Calculated properties

With MGGAC, we obtain for cubic TaRh (space group Pm-3m, no. 221) a density of states N(E) averaged over approximately E_F ± 0.2 eV of 1.404 states/eV per atom and an avg. Fermi velocity v_F of 4.415 10⁵ m/s.